Simulation summary

We ran HSE06 on the point defect Y_Hf in ferroelectric orthorhombic HfO2 (total magnetization (μB): 1 for q = 0, 0 for q = -1) (remark: the same atoms are lower as another defect; the host itself traps this carrier about as well) and found that its (0/-) acceptor level above the valence band is 0.60 eV and its (0/-) acceptor level below the conduction band is 5.49 eV.